DFT results

Q: What does RPBE//rev-vdW-DF2 give for the formation of CH3* and OH* from CH3OH* on molybdenum (110) precovered with C6H6 at an areal density of 1.7 × 10¹⁴ cm⁻² (simulation cell of 1.75 nm² in the surface plane) (remark: the program warned about an electronic state; any barrier to entering the layer is left out)?
A: The E_TS relative to the gas-phase reactant is 0.99 eV.

Task: estimate the r2SCAN+rVV10//rev-vdW-DF2 result for the reaction H2O2* → 2 OH* on Ir(111) precovered with 1.9 hfac per nm² (1.61 nm² cell, hfac: hexafluoroacetylacetonate) (remark: the same calculation in rev-vdW-DF2 missed its lab check on clean surfaces' barriers; the saddle has no imaginary mode on a rigid slab; any barrier to entering the layer is left out; the saddle is mainly another motion than the bond's breaking; the top lies below the separated reactants or products).
Answer: E_TS relative to the gas-phase reactant -1.23 eV

Q: What does r2SCAN+rVV10//rev-vdW-DF2 give for the (CH3)2NNH2* → N(CH3)2* + NH2* step on acac-precovered Rh(111) (1.9 acac nm⁻²) (1.57 nm² cell, acac: acetylacetonate) (remark: the same calculation in rev-vdW-DF2 missed its lab check on clean surfaces' barriers; any barrier to entering the layer is left out; the slab's lower magnetic state isn't used)?
A: The E_TS relative to the gas-phase reactant is -1.34 eV.

Q: What does r2SCAN+rVV10//rev-vdW-DF2 give for the elementary step N2O* ⟶ NO* + N* on a Ru(0001) surface precovered with 4-isopropyltoluene at 0.6 nm⁻² (1.59 nm² cell, cymene: p-cymene) (remark: the same calculation in rev-vdW-DF2 missed its lab check on clean surfaces' barriers; any barrier to entering the layer is left out)?
A: The E_TS relative to the gas-phase reactant is -1.42 eV.

Q: What does RPBE//rev-vdW-DF2 give for the reaction Co(tmeda)Cl2* → Co(CH3N(CH2)CH2CH2N(CH3)CH3)Cl2* + H* on Si-terminated CoSi2(111) precovered with 8.1 H per nm² (1.49 nm² cell, tmeda: tetramethylethylenediamine) (remark: the layer has a lower arrangement that the search missed; the barrier may be far too high, as the path may not begin at the reactant's lowest pose)?
A: The E_TS relative to the gas-phase reactant is 2.03 eV.